DFT results

an isolated pair of neutral Sc and Br atoms, lowest electronic state found, head-on collision, by centre-of-mass energy
functional: scalar-relativistic r2SCAN
remark: not checked against measurements
closest-approach distance at 1000 eV: 0.543 angstrom
closest-approach distance at 3000 eV: 0.3766 angstrom

SiOCH, modeled as methylated amorphous SiO2 with 2.8 Si-CH3 and 1.4 OH per nm², triethylaluminium adsorbed, slab cell with a surface area of 1.45 nm²
functional: rev-vdW-DF2//r2SCAN+rVV10
remark: not checked against measurements; one patch of a glass that a learned potential made; the slab may have a lower form
energy change on adsorption of the intact molecule (negative if bound): -0.96 eV

interstitial O at the Σ5 (210)[001] symmetric tilt grain boundary in fcc Cu, one O atom per 0.14 nm² of boundary, pulled along its normal at 0 K with the lateral lattice held, 30-site bicrystal 3.6 Å across at its narrowest with boundaries 12 Å apart
functional: PBEsol
remark: not checked against measurements; a rearranged structure's, as it gave way in part first, so it may depend much on the loading steps; usually a few % past an instability
peak normal stress σ_max in an ab initio tensile test: 12.7 GPa

amorphous Al2O3 film surface with an areal OH density of 7.2/nm², reaction PCl3 → PCl2* + Cl*, slab cell with a surface area of 1.11 nm²
functional: rev-vdW-DF2//r2SCAN+rVV10
remark: r2SCAN+rVV10 missed its lab check on barriers; a lower path may exist; one patch of a glass that a learned potential made; the slab has a lower form
saddle-point energy relative to the isolated reactants: 0.27 eV

bare W(110), ordered monolayer of the sulfonic acid C8H18O3S (R-SO3H → RSO3* + ½ H2, R = octyl), 4.72 molecules per nm², 1 per cell
functional: BEEF-vdW on rev-vdW-DF2 geometries
remark: this kind of calculation missed its lab check; such changes were mostly too negative
work function shift ΔΦ on coating: -3.35 eV

tetragonal titanium trialuminide (Al3Ti) (I4/mmm, no. 139), (103) slab, outer planes as cut: Ti/Al/Al/Al at depths of 0.0/0.6/1.1/1.7 Å, axes: 3.8 × 3.8 × 8.6 Å
functional: optB88-vdW//rev-vdW-DF2
remark: not checked against measurements
work function Φ: 3.54 eV

SiMe3(NMe2) adsorbed on bare bixbyite Y2O3(111), molecular adsorption, coverage 0.52 nm⁻²
functional: HSE06-D3//r2SCAN+rVV10
remark: not checked against measurements
adsorption energy E_ads (negative = exothermic): -1.56 eV

reaction Al(C2H5)2(EtCp)* → Al(C2H5)(EtCp)* + C2H5* on Al/Ni-terminated NiAl(110)
functional: harmonic transition-state theory on r2SCAN+rVV10//rev-vdW-DF2
remark: the same calculation in rev-vdW-DF2 missed its lab check on barriers; a bond is so stretched that an adsorbate may be little more than its pieces; the path may not begin at the reactant's pose
lg(k_fwd/s⁻¹) at 200 °C: 7.9
lg(k_fwd/s⁻¹) at 300 °C: 8.7
lg(k_fwd/s⁻¹) at 400 °C: 9.2